DFT results

amorphous Ga-Zn oxide (Ga:Zn = 2:1), Ga atom (neighbours O at 1.79, 1.83 and 1.89 Å; H at 1.66 Å; nearest metal Zn at 3.05 Å; 1.66 Å from the defect) at an O vacancy holding one H (charge 0; as H on metal; the missing O was bonded to 3 Ga; nearest metals Ga at 1.7 Å, Ga at 2.0 Å, Ga at 2.0 Å, Zn at 3.5 Å and Ga at 3.5 Å) by LAK on r2SCAN geometries (remark: not checked against measurements; a learned potential made the glass; the isotropic part lacks core polarization; this form is never the stable one in HSE06) => isotropic ⁶⁹Ga hyperfine coupling 517 MHz, principal ⁶⁹Ga hyperfine value (smallest in size) 480 MHz, principal ⁶⁹Ga hyperfine value (middle in size) 485 MHz, principal ⁶⁹Ga hyperfine value (largest in size) 585 MHz
amorphous indium-gallium oxide (1:5 In:Ga), Ga atom (neighbours O at 1.82, 1.85, 1.91 and 2.04 Å; nearest metal Ga at 2.98 Å; 4.96 Å from the defect) at an O vacancy holding one H (charge 0; as H on metal; the missing O was bonded to 3 Ga; nearest metals Ga at 1.9 Å, Ga at 1.9 Å, Ga at 2.5 Å, Ga at 3.3 Å and Ga at 3.5 Å) by HSE06 on r2SCAN geometries (remark: not checked against measurements; a learned potential made the glass; this method's Ga and In couplings were 30 to 70% too small in two measured radicals; the isotropic part lacks core polarization; this form is never the stable one in HSE06) => isotropic ⁶⁹Ga hyperfine coupling 246 MHz, principal ⁶⁹Ga hyperfine value (smallest in size) 222 MHz, principal ⁶⁹Ga hyperfine value (middle in size) 224 MHz, principal ⁶⁹Ga hyperfine value (largest in size) 292 MHz
amorphous gallium-zinc oxide (1:1 Ga:Zn), Ga atom (neighbours O at 1.81, 1.88, 1.89, 2.04 and 2.08 Å; nearest metal Ga at 2.87 Å; 4.92 Å from the defect) at an O vacancy holding one H (charge 0; as H on metal; the missing O was bonded to 2 Ga and 1 Zn; nearest metals Ga at 1.7 Å, Ga at 1.9 Å, Zn at 2.3 Å, Zn at 3.0 Å and Zn at 3.3 Å) by r²SCAN (remark: not checked against measurements; a learned potential made the glass; it may ionize in a larger cell; this method's Ga and In couplings were 30 to 70% too small in two measured radicals; the isotropic part lacks core polarization; this form is never the stable one in HSE06) => isotropic ⁶⁹Ga hyperfine coupling 171 MHz, principal ⁶⁹Ga hyperfine value (smallest in size) 166 MHz, principal ⁶⁹Ga hyperfine value (middle in size) 167 MHz, principal ⁶⁹Ga hyperfine value (largest in size) 179 MHz